Simulation summary

When the Zr-S pair (Zr on Cu's site and S on Cu's site) in Cu (Fm-3m) (108-site supercell) is calculated with RPBE on rescaled r²SCAN geometries (remark: the same calculation in r2SCAN missed its lab check on indium's pairs in Cu and Ag), the binding energy (of the most stable configuration found, positive if they attract) is 0.470 eV.
We ran ωB97M-V//r²SCAN+rVV10 on CO/Ge(111):Cl, with each top-layer Ge bonded to a single Cl (intact molecule, surface coverage 0.80 nm^-2) (remark: not checked against measurements) and found that its adsorption energy (negative if bound) is -0.09 eV.
We ran r²SCAN+rVV10 on MgCp2 adsorbed on aminated monoclinic HfO2(001), with 3.8 bridging NH2 and 3.8 bridging OH per nm² (intact molecule, surface coverage 0.95 nm^-2) (remark: partly dissociated, with a bond stretched by over 18%; the surface is metastable, as it has a lower form) and found that its net Bader charge on the adsorbate is 0.08 e and its vacuum level shift on adsorption is 0.77 eV.
When diffusion of the interstitial C along the (101) twin boundary in C54 TiSi2 (with a the shortest axis and c the longest) is calculated with RPBE (remark: not checked against measurements), the migration barrier (along [010]) is 2.02 eV, the migration barrier (along [-101]) is 1.94 eV, the migration barrier in the easiest direction minus the bulk's is 1.11 eV and the migration barrier in the easiest direction minus the bulk's, plus the segregation energy is 0.10 eV.
When a boron-vacancy complex in cubic diamond (carbon) (μ_tot(q = 0) = 1 μB, μ_tot(q = -1) = 2 μB) is calculated with DD-r²SCAN (remark: such values missed their lab check), the emission width at 0 K (electron capture at charge 0) is 0.25 eV and the emission width at 0 K (hole capture at charge -1) is 0.25 eV.
We ran rev-vdW-DF2 with HSE06 band edges on magnesium on the tin site in ordered inverse spinel dizinc stannate (#91) (each chemical potential set to the energy per atom of the pure element) (remark: not checked against measurements) and found that its formation energy with Fermi level in mid gap is 0.88 eV and its most stable charge with Fermi level in mid gap is -1 e.
When O-site-doped InGaZnO4 (R3m, I/(I + O) = 1.56 at.%, N_I = 7.7×10²⁰ cm⁻³) (Ga and Zn separated into different layers, periodic neutral dopants, 1Ga+3Zn neighbor site, undoped r2SCAN lattice parameters, w/o SOC) is calculated with r2SCAN (remark: not checked against measurements), the number of free electrons per dopant is 1.
When aluminum on the yttrium site in cubic yttrium sesquioxide (q = +2, S = 1, 6-coordinate Y site, mean Y–O distance 2.28 Å, near-C2 symmetry) is calculated with r²SCAN on HSE06 geometries, the net spin on all the Al atoms is -0.01 electrons, the net spin on all the O atoms is 2.07 electrons and the net spin on all the Y atoms is -0.06 electrons.
We ran r2SCAN on a Zn atom (bonded to 4 O at 1.89 to 2.04 Å) in amorphous In-Zn oxide (In:Zn = 1:5) (defect-free, quenched sample 4) (remark: such values missed their lab check; a learned potential made the glass; the sign means little, as η is near 1) and found that its quadrupole coupling C_Q of ⁶⁷Zn is 25.8 MHz and its field-gradient asymmetry η is 0.91.
We ran ωB97X-D3(BJ) on the entrance-channel complex of the gas-phase NbHF4 + BH3 → NbH2F3 + BH2F exchange reaction (singlet state) and found that its entropy at 298 K and 1 bar relative to the separated reactants is -149.7 J/(mol K), its Nb-B distance (additional bond between the two reactants) is 2.43 Å, its Nb-B Mayer bond order (additional bond between the two reactants) is 0.46, its H-B distance (additional bond between the two reactants) is 1.28 Å, its H-B Mayer bond order (additional bond between the two reactants) is 0.57 and its total Hirshfeld charge on the first reactant's atoms is 0.21 e.
We ran HISS on interstitial C in 3C-SiC (F-43m) (net spin 0 μB at charge +2 and 1 μB at charge +1) (remark: such values missed their lab check) and found that its emission width at 0 K (hole capture at charge +1) is 0.47 eV.
When the product complex of the gas-phase ligand exchange Hf(N(CH3)2)3Cp + AlCl3 → Hf(N(CH3)2)2CpCl + Al(N(CH3)2)Cl2 (singlet state) is calculated with PBE0-D3(BJ)//ωB97X-D3(BJ) (remark: not checked against measurements), the enthalpy at 298 K relative to the separated reactants is -244.8 kJ/mol.
We ran optB86b-vdW on r²SCAN geometries on iridium on the nickel site in nickel monosilicide (#62) (remark: not checked against measurements) and found that its solution energy (against bulk Ir and bulk Ni) is -0.38 eV.
We ran HSE06 on r²SCAN geometries on an O atom (bonded to 1 In and 2 Ga; 3.22 Å from the defect) at interstitial H (charge -1; as a hydroxyl; nearest metals Ga at 2.5 Å, Ga at 2.6 Å, In at 2.7 Å, In at 3.2 Å and Ga at 3.2 Å) in non-crystalline In-Ga oxide of metal composition In:Ga = 1:2 (remark: such values missed their lab check; a learned potential made the glass; metals trap two of the electrons, and in HSE06 such forms are almost never as stable as charge +1) and found that its quadrupole coupling C_Q of ¹⁷O is 5.10 MHz.
We ran LC-ωPBE-D3(BJ)/SMD//B3LYP-D4 with no outer waters on the aqueous conversion of [Ni(C3H4N2)2(OH)(H2O)3]⁺ (octahedral, triplet, ligand bound by 2 ring N, protonated at ring N ×2) to [Ni(C3H4N2)2(OH)(H2O)]⁺ (square planar, singlet, ligand bound by 2 ring N, protonated at ring N ×2) (balanced by liquid water; ligand, in any protonation state: imidazole) (remark: not checked against measurements) and found that its standard Gibbs energy change at 25 °C is 15.9 kJ/mol.
When the oxidative addition IrCl3(g) + SiH2Cl2(g) → IrH(SiHCl2)Cl3(g) is calculated with PW6B95-D3(BJ)//ωB97X-D3(BJ) (remark: the same calculation in ωB97M-V missed its lab check on activation energies; strong spin-orbit coupling is left out), the transition-state enthalpy at 298 K (relative to the separated reactants, triplet path, step 2 of 2) is -66.1 kJ/mol.